Calculations on NbTiCaBaO6 (P4mm, tetragonal) with MACE-MPA-0 (machine-learned potential) (remark: doubtful: the cell and its end members may not have kept one structure) yield a ΔH_mix relative to Ba2TiNbO6 (P4/mmm) and Ca2TiNbO6 (P4/mmm) of -3.140 meV per atom.